Simulation summary

Formula & Space group & Case & Method & Result \\
\hline
In$_3$GaTe$_2$SeS & Cm, monoclinic & sheared by +2.25% between the [001] and [010] axes & HSE06+D3(BJ) & lowest optical-branch frequency at the BZ center (negative for an imaginary mode) 39.99 1/cm \\
Zr$_2$Ti$_2$GeSi & P4mm, tetragonal & (001)-plane biaxial strain: +2%, cell clamped out of plane & DFT-PBEsol & lowest optical-branch frequency at the BZ center (negative for an imaginary mode) 124.3 1/cm \\
SrCu$_2$SiSSe$_3$ & P1, triclinic & - & DFT-r2SCAN & lowest optical-branch frequency at the BZ center (negative for an imaginary mode) 41.66 1/cm; average electronic part of the relative permittivity 6.514; direction-averaged n(0) 2.552 \\
Mg2Ge2P3Sb & C2 & - & PET-OMat-S+D3(BJ) (machine-learned potential) & lowest optical-branch frequency at the BZ center (negative for an imaginary mode) 72.18 1/cm \\
chalcopyrite zinc germanium arsenide & - & biaxially strained by +3.6% in the (110) plane & DFT-r2SCAN & lowest optical-branch frequency at the BZ center (negative for an imaginary mode) 77.10 1/cm \\
ZnZrPbO$_5$ & P-1, triclinic & - & DFT-r2SCAN & lowest optical-branch frequency at the BZ center (negative for an imaginary mode) 68.20 1/cm; average electronic part of the relative permittivity 5.356; direction-averaged n(0) 2.314 \\
brookite TiO2 & Pbca & - & CHGNet 0.3.0 (machine-learned potential) & lowest optical-branch frequency at the BZ center (negative for an imaginary mode) 83.30 1/cm \\
Ba$_3$Ti$_2$S$_7$ & I4/mmm, tetragonal & at a pressure of 0.5 GPa & DFT-PBEsol & lowest optical-branch frequency at the BZ center (negative for an imaginary mode) 30.62 1/cm \\
Hf$_2$Ge & I4/mcm, tetragonal & biaxially strained by -3% in the (001) plane & DFT-HSE06 & lowest optical-branch frequency at the BZ center (negative for an imaginary mode) 92.19 1/cm \\
CsKSbH & P3m1, trigonal & - & DFT (LDA) & lowest optical-branch frequency at the BZ center (negative for an imaginary mode) 49.00 1/cm \\
RbCs$_2$TeF & P4/mmm, tetragonal & - & SevenNet-0 (machine-learned potential) & lowest optical-branch frequency at the BZ center (negative for an imaginary mode) 24.08 1/cm \\
BaZnAl$_3$ & I-4m2, tetragonal & - & DFT-PBEsol & lowest optical-branch frequency at the BZ center (negative for an imaginary mode) 78.18 1/cm; e-ph resistivity at 300 K (I ∥ ab) 19.49 micro-ohm cm; phonon-induced electrical resistivity in the c direction at 300 K 29.35 micro-ohm cm; electron-phonon interaction constant lambda 0.402; electronic mean free path at T = 300 K 8.450 nm \\